DFT results

[rMS-RPBEl] (110)-oriented MoCu5 surface in P4/mmm, 9.0 Å slab (remark: doubtful): electronic density of states near the Fermi level (within about 0.2 eV) = 0.476 states/eV per atom
[r²SCAN0] Cs2Rb4Au6SbAs3 in Pm: calculated band gap Eg = 2.42 eV
[DFT-r2SCAN] InGa3Sb4 in P3m1, substitutional cadmium on the indium site (CdIn), substitution level 1/4: lattice parameter a = 4.373 Å, lattice constant c = 14.60 Å, average distance from the dopant site to its 4 nearest neighbors = 2.760 Å, relative change in mean atomic volume = -1.055 %
[DFT-PBEsol] Mg2LaPd in Cmcm, (100) surface, 10.7 Å film: surface energy = 1.05 J m-2
[DFT-PBEsol] AgPb2ClBr4 in C2/m, substitutional indium on the lead site (InPb), substitution level 1/6: calculated largest gap near EF = 1.275 eV, calculated gap between the highest occupied and lowest unoccupied levels = 0.000 eV
[DFT (LDA)] SrCaSi4 in I-4m2, (100) surface, 10.8 Å film: workfunction = 3.12 eV
[DFT (LDA)] (101)-oriented Ca4AlSn3 surface in I4/mcm, 10.6 Å slab: ionization potential = 3.51 eV
[DFT-r2SCAN] (010)-oriented Ca2PtAu surface in Amm2, 3.9 Å slab: nearest-neighbor distance averaged over all atoms = 2.786 Å, slab thickness between the outermost nuclei = 2.771 Å, min. internuclear distance = 2.765 Å
[SevenNet-0 (machine-learned potential)] MoRu2Ni2 in I4mm: K0 = 289 GPa
[DFT-HSE06] rhabdophane-type lanthanum phosphate, neutral interstitial copper atom (Cu_i), supercell size: 36 atoms: maximum host-atom displacement = 0.370 Å
[DFT-r2SCAN] Mn2AgAl3 in P4/mmm, neutral silver on the aluminum site (AgAl) (next to 4 Ag, 4 Al and 4 Mn), supercell size: 24 atoms: electronic density of states near the Fermi level (within about 0.4 eV) = 0.441 states/eV per atom, spin polarization ratio near the Fermi energy = -18.39 %, total spin magnetic moment of the cell = 21.66 Bohr magnetons, largest local spin magnetic moment μ_spin = 2.940 Bohr magnetons
[DFT (LDA)] SnGe3 in P3m1: electronic density of states near the Fermi level (within about 0.4 eV) = 0.154 states/eV per atom
[r²SCAN+SOC] LaPdZn2Si in Imm2: electronic density of states near the Fermi level (within about 0.2 eV) = 0.470 states/eV per atom
[DFT-r2SCAN] Cs2Pb2STe2 in C2/m: mean atomic volume = 44.5 A^3/atom
[DFT-r2SCAN] V2Ir3Zn in P4/mmm: electronic density of states near the Fermi level (within about 0.4 eV) = 0.807 states/eV per atom
[MACE-MPA-0 (machine-learned potential)] V5Cr4Zn in P4/mmm: formation energy per atom = -0.04 eV/atom
[DFT-PBEsol] RhCu4Al5, (110) thin film, approximately 9 Å thick, {310} in cubic notation, with nickel replacing the outermost copper: nearest-neighbor distance averaged over all atoms = 2.477 Å, geometric thickness (center to center of the outermost atoms) = 8.255 Å, nearest-neighbor distance between a substituted site and the rest of the film = 2.356 Å
[DFT-r2SCAN] Y2Ir4GaGe3 in P-4m2, neutral vacancy on the iridium sublattice (VIr) (site 3 of 3), supercell size: 30 atoms: electronic density of states near the Fermi level (within about 0.4 eV) = 0.443 states/eV per atom
[DFT-PBEsol] CaAuInGa in C2/m, (110) surface, 8.2 Å film: calculated band gap Eg = 0.00 eV
[MACE-MPA-0 (machine-learned potential)] Zr2VSi2 in P4/mbm: GH = 78.65 GPa, polycrystalline Young's modulus (Hill) = 199.3 GPa, single-crystal elastic constant C11 = 191.7 GPa, single-crystal elastic constant C12 = 126.3 GPa, single-crystal elastic constant C13 = 102.8 GPa, single-crystal elastic constant C33 = 239.1 GPa
[DFT-r2SCAN] cubic strontium ferrate(IV): largest local spin magnetic moment μ_spin = 3.274 Bohr magnetons; vs experiment: ordered moment = 2.7 μB (cubic perovskite, for Fe, 77 K, stoichiometric, helical order)
[SG4] CrN in I4/m, Co substituting for Cr, 1 in 12: electronic density of states near the Fermi level (within about 0.4 eV) = 0.685 states/eV per atom
[DFT-r2SCAN] MgLa3In12 in P4/mmm, neutral In vacancy (site 4 of 5), 32-atom cell: electronic density of states near the Fermi level (within about 0.4 eV) = 0.455 states/eV per atom
[DFT (LDA)] MgSiPAs, (010) thin film, ~8 Å thick ({110} of the parent tetragonal lattice): EA = 4.52 eV
[DFT-PBEsol] FeCoPt4Ni2 in I4/mmm: magnetic moment = 0.90 μB per atom
[r²SCAN+D3(BJ)] Hf3VSe6Te2 in Pm, freestanding sheet, 2L (remark: doubtful: the run may have ended in a false, metastable or unconverged electronic or spin state): cleaving energy = 0.38 J m-2
[DFT-r2SCAN] Ag4AlGa3S8 in C2: calculated band gap Eg = 1.75 eV
[DFT-PBEsol] lithium scandium tetrafluoride (LiScF4) in I4_1/a, substitutional oxygen on the fluorine site (OF), substitution level 1/16: total spin magnetic moment of the cell = 1 Bohr magnetons, largest local spin magnetic moment μ_spin = 0.778 Bohr magnetons
[PET-MAD-S 1.6 (machine-learned potential)] Nb2GaC in R-3m, Pb substituting for Ga, 1 in 7: substitution energy E_sub = 1.09 eV
[vdW-DF-C09] LaRh2SbAs in P4/nmm, (100) surface, 6.6 Å film: workfunction = 3.82 eV
[HSEsol+SOC] PbO2 in Pnma, (100) surface, 16.3 Å film (remark: doubtful: it includes the strain energy of another functional's geometry): surface energy = 0.64 J m-2
[r²SCAN+SOC] Sc5BiTe4 in Immm, neutral interstitial nitrogen atom (N_i), supercell size: 30 atoms: electronic density of states near the Fermi level (within about 0.4 eV) = 0.611 states/eV per atom